Computed values

1. amorphous form of InGaZnO4, O atom (bonded to 1 In, 1 Ga and 1 Zn at 1.83 to 2.18 Å), defect-free, quenched sample 2: r2SCAN with semicore states (remark: such values missed their lab check; a learned potential made the glass) ¹⁷O quadrupole coupling constant (C_Q) 3.86 MHz